Within PBEsol on rescaled r2SCAN geometries, diffusion of interstitial P in platinum (Pt) [Fm-3m] (remark: not checked against measurements; run without spin, though r2SCAN would give the crystal moments; the small cell strains the saddle, raising its energy) is found to have an activation barrier for 3D migration neglecting zero-point vibrational energy of 1.15 eV and an E_m for 3D diffusion (incl. r2SCAN ZPE) of 1.13 eV.
Within r2SCAN+rVV10 on rescaled r2SCAN geometries, diffusion of interstitial O in columbium carbide (NbC) [Fm-3m] (stable configuration: substitutional O on the C sublattice plus the ejected C atom) (remark: not checked against measurements; reaching this path from the most stable site may cost more) is found to have an activation barrier for 3D migration neglecting zero-point vibrational energy of 1.35 eV and an E_m for 3D diffusion (incl. r2SCAN ZPE) of 1.36 eV.
Within RPBE on rescaled r2SCAN geometries, diffusion of interstitial Br in cobalt monosilicide (CoSi) [P213] (path involves Co kick-out, forming Br_Co) (remark: not checked against measurements; the small cell strains the interstitial, raising its energy; the small cell strains the saddle, raising its energy; an unconverged hop may be higher) is found to have an activation barrier for 3D migration neglecting zero-point vibrational energy of 0.96 eV and an E_m for 3D diffusion (incl. r2SCAN ZPE) of 0.96 eV.
Within PBEsol on rescaled r2SCAN geometries, diffusion of interstitial C in niobium subnitride (Nb2N) [P-31m] (stable configuration: substitutional C on the N sublattice plus the ejected N atom) (remark: not checked against measurements; the lowest interstitial has a host atom off its site, which may take a high barrier to reach; in the undisturbed crystal it would dissolve less, bind to vacancies more strongly and perhaps move faster; reaching this path from the most stable site may cost more) is found to have an activation barrier for 3D migration neglecting zero-point vibrational energy of 3.51 eV and an E_m for 3D diffusion (incl. r2SCAN ZPE) of 3.46 eV.